First-principles data

Q: What does r2SCAN give for SnCr4GeC2 (P-6m2, no. 187)?
A: The density of states at the Fermi level is 0.49 per eV per atom.